Compound  Symmetry  Case  Functional  Computed E_g^dir [eV]
ordered Hf₀.₇₅Ti₀.₂₅O₂  P-43m  -  PBE0  5.861
W₂MoS₃Se₃  -  two-dimensional structure, +2.4% uniaxial strain in its plane, at right angles to a shortest lattice vector, other dimensions held  HSE06@PBE  2.191
Cd8Se3Te5  Pm  Pm order with 50% unlike pairs  DFT-LDA  0.321
Ge₅C₃  P-43m  +2% uniaxial strain along [001], other dimensions held  B3LYP  0.547